Calculated properties

PBEsol on HSE06 geometries gives Mn_Ga–O_N in GaN (charge 0, spin 5/2, about Cs symmetry, nucleus: N with 3 Ga at 1.90 to 1.92 Å and 1 Mn at 2.05 Å, 2.05 Å from the atom with the most spin, mean of 3 alike) an isotropic ¹⁴N hyperfine coupling a of 0.86 MHz, an axial ¹⁴N hyperfine coupling b (A∥ = a + 2b) of 0.40 MHz, a quadrupole coupling eQVzz/h of ¹⁴N of -1.24 MHz and a net spin on the atom (in its Voronoi cell) of 0.093 electrons.

ωB97M-V/SMD//B3LYP-D4 predicts that bond-breaking attack by aqueous F⁻, with NH4⁺ present, on the Si–O bond of the low-k SiOCH model cluster Si(OSiH3)(CH3)2–OSiH3 (3 more waters included explicitly, 1 mol dm⁻³ etchant with its components already associated, proceeds associatively) (remark: this method missed its lab check; the change with temperature is unreliable) has a Gibbs energy barrier at 80 °C (largest rise from the reactants or any minimum reached first) of 89.1 kJ/mol and a log10 of the Eyring rate per bond in s⁻¹ (80 °C, 1 mol/L of preassociated etchant) of -0.3.

HSE06 on r2SCAN geometries predicts that an O atom (bonded to 3 In and 1 Ga; to 3 In without the defect; 3.20 Å from the defect) at interstitial H (charge -1; as a hydroxyl; nearest metals In at 2.6 Å, In at 2.6 Å, In at 2.9 Å, In at 3.2 Å and In at 3.5 Å) in amorphous ternary oxide containing indium and gallium in a mole ratio of 3 to 1 (remark: such values missed their lab check; a learned potential made the glass; metals trap two of the electrons, and in HSE06 such forms are almost never as stable as charge +1) has a quadrupole coupling C_Q of ¹⁷O of 2.64 MHz.

r2SCAN+rVV10//rev-vdW-DF2 gives IrF6* → IrF5* + F* on H-precovered Al/Ir-terminated IrAl(110) (7.8 H/nm²) (supercell area of 1.02 nm²) (remark: the same calculation in rev-vdW-DF2 missed its lab check on clean surfaces' barriers; the layer rearranges into a higher form than its reference, and a lower one may exist) an energy of the transition state relative to the gas-phase reactant of -4.52 eV.